DFT results

wurtzite GaN with La on 16.7% of the cation sites, stress-free, one quasi-random Ga40La8N48 cell | r²SCAN (remark: not checked against measurements) | static dielectric constant in the c-plane, strain-clamped: 12.82 | εzz (static, z ∥ c) at constant strain: 14.58
amorphous InGaZnO4, O atom (neighbours Ga at 1.89 Å (which has 6 O), In at 2.11 Å (5 O), In at 2.26 Å (4 O); 2.88 Å from the defect) at an O vacancy (charge 0; the missing O was bonded to 2 In and 1 Ga; nearest metals Ga at 1.7 Å, In at 1.9 Å, In at 2.7 Å, In at 3.5 Å and In at 3.6 Å) | LAK with a full core hole on r²SCAN geometries (remark: such values missed their lab check; a learned potential made the glass) | oxygen K-edge absorption threshold shift ΔE relative to the same atom in the absence of the defect: -0.59 eV | O K-edge NEXAFS centroid shift referenced to the same atom without the defect: 0.08 eV
Al substituting for Sc at the metastable form of the coincidence interface of Al3Sc(111) with N-terminated wurtzite AlN(000-1), substituting for Sc 3.3 Å from the interface plane, one antisite atom per 1.16 nm², matched at 4:13 surface cells, rotated by 13.9°, AlN strained by 3.2% and 3.2% | r²SCAN (remark: not checked against measurements; an idealized interface, with no sites tried inside the AlN; the clean interface may be only metastable) | impurity segregation energy with respect to a substitutional lattice site in bulk Al₃Sc (negative if bound): -0.35 eV
gas-phase dipolar dissociation e⁻ + RuCl₂(CO)₄ → RuCl₂(CO)₃⁻ + CO⁺ + e⁻ | PBE0-D3(BJ)//ωB97X-D3(BJ) (remark: not checked against measurements) | Eth (thermochemical, 0 K): 12.37 eV
β-Si3N4 (P63/m), Sc on Si's site, charge -1, no free-carrier scattering, 1e20 defects/cm³, 300 K, relaxation-time approximation | PBEsol (partly with r²SCAN force constants) + T-matrix and Boltzmann transport (remark: the same calculation in r2SCAN missed its lab check on dopants that give free carriers; the defect's scattering is probably a little low; this method makes the pure crystal's conductivity far too high) | frequency below which phonons carry 50% of the heat: 3.0 THz | Λph at 50% cumulative κph: 240 nm
Si nitride Si-N bond cleavage by OH⁻ (Si(NHSiH₃)₂F-NHSiH₃ cluster, aqueous phase), microsolvated by 3 extra waters, 1 mol/L etchant, associative route | LC-ωPBE-D3(BJ)/SMD//B3LYP-D4 (remark: this method missed its lab check; ωB97M-V's Si-N barriers are far below those from measured etch rates) | free energy of activation ΔG_act (25 °C, max. rise from reactants or any prior minimum): 59.2 kJ mol⁻¹ | log10 of the Eyring rate constant per bond (s⁻¹) at 25 °C and 1 M etchant: 2.4
rutile-based superlattice of TiO₂ and SnO₂ layered parallel to the (110) plane, period: 2 + 1 cation planes, stress: 0, space group: P2/m, axes: ideal rutile, a ≤ b | LDA (remark: not checked against measurements; the rutile cell can't hold a distortion that may lower it) | a-axis lattice constant: 4.626 Å | lattice parameter b: 4.637 Å | lattice constant c: 3.013 Å | V_cell/Z: 32.31 Å³ | max(abs(α − 90°), abs(β − 90°), abs(γ − 90°)): 0.8 degrees
Al3Nb (I4/mmm), Co on Nb's site, D022 structure | LAK + defect scattering theory (remark: not checked against measurements; only the initial slope, as a whole at.% may add far less) | average residual resistivity per at.% over crystal directions, dilute limit: 154 μΩ cm per at.%
Si (#227), Si-site B at a full 60° dislocation, Burgers vector 1/2⟨110⟩, line along ⟨110⟩, glide plane (111), core structure: glide set, with a 5/7 ring and its core atoms paired along the line, one defect per 15.4 Å of line | r²SCAN (remark: this method missed its lab check; the clean dislocation would itself be charged) | defect–dislocation binding energy for q = -1, positive for attraction: 0.56 eV
Mo (#229), freestanding 0.63-nm-thick (100)-oriented thin film, slab of 4 atomic layers, ordered H adlayer (10.1 atoms/nm²) on the top surface, 300 K, transport along [011] | RPBE on rescaled r²SCAN geometries (remark: not checked against measurements) | ballistic conductance per unit width for a Fermi level shift of -0.2 eV: 9.48 G₀/nm | ballistic conductance per unit width for a Fermi level shift of -0.1 eV: 8.75 G₀/nm | ballistic conductance per unit width for a Fermi level shift of +0.1 eV: 7.84 G₀/nm | ballistic conductance per unit width for a Fermi level shift of +0.2 eV: 7.09 G₀/nm
SnO₂ in the amorphous state, reaction Sn-O + HF → Sn-F + H-O of one molecule with one Sn-O bond, a single 1.97 Å bond, picked for its low product energy, between the attacked Sn (bound to 5 O) and the leaving O (bound to 2 Sn, bond angle 142°) | r²SCAN+rVV10 (remark: a learned potential made the glass; other bonds change too; the molecule splits at another bond first; the attacked bond doesn't fully break) | ΔZPE of reaction (vs. free molecule + bare glass): 0.11 eV
hydroxyl-covered monoclinic HfO₂(1̄11) with OH densities of 2.3 nm⁻² (terminal) and 2.3 nm⁻² (bridging), C atom (bonded to 2 H, C and Si) of intact adsorbed (3-aminopropyl)triethoxysilane, surface concentration Γ = 0.76 nm⁻² | HSE06 ΔSCF on r²SCAN+rVV10 geometries (remark: not checked against measurements; partly dissociated, with a bond stretched by over 18%; a bond of the surface opens) | core-level C 1s binding-energy shift (relative to C bonded to 2 H, C and Si in gaseous APTES): -0.75 eV